{"formula": "Si(100)-(2×1) with one OH and one H coadsorbed on each dimer in a non-alternating arrangement along the row", "case": "Br atom (bonded to Ti; one of 4 alike) of intact adsorbed TiBr4, 0.85 nm⁻² coverage", "xc": "r2SCAN+rVV10", "remark": "the surface is metastable, as it has a lower form", "Br-Ti bond distance [Å]": 2.38, "Δz above the uppermost heavy atom of the adsorbate-free surface [Å]": 2.7}